[rev-vdW-DF2] single-atom C adsorbate on the Ru(101̄5) facet: shortest C-Ru distance (adsorbate C, surface Ru) = 1.99 Å